Computed values

Calculations on CaVO3 (P-1) with derived from displacements and Berry phases for the dielectric response (r²SCAN+U) yield a mean wavenumber of the polar vibrational modes of 281 cm⁻¹.
With derived from displacements and Berry phases for the dielectric response (r²SCAN), we obtain for Gd5O14TaTi2 (P1, #1) a mean wavenumber of the polar vibrational modes of 69 cm⁻¹.
Calculations on AgGdO6Ti2 (Cmc21, #36) with derived from displacements and Berry phases for the dielectric response (r²SCAN) yield a mean wavenumber of the polar vibrational modes of 105 cm⁻¹.
With derived from displacements and Berry phases for the dielectric response (r²SCAN+U), we obtain for CaCoO6Ti2 (R3, #146) a mean wavenumber of the polar vibrational modes of 297 cm⁻¹.
Calculations on guyanaite (CrHO2) (Pmn21, #31) with derived from displacements and Berry phases for the dielectric response (r²SCAN+U) yield a mean wavenumber of the polar vibrational modes of 473 cm⁻¹.
Calculations on NiO6Ta2 (Pbcn, #60) with derived from displacements and Berry phases for the dielectric response (r²SCAN+U) yield a mean wavenumber of the polar vibrational modes of 118 cm⁻¹.
Calculations on NbO6TiV (Cm, #8) with derived from displacements and Berry phases for the dielectric response (r²SCAN) yield a mean wavenumber of the polar vibrational modes of 46 cm⁻¹.
Calculations on MnO12V5 (P1, #1) with derived from displacements and Berry phases for the dielectric response (r²SCAN+U) yield a mean wavenumber of the polar vibrational modes of 93 cm⁻¹.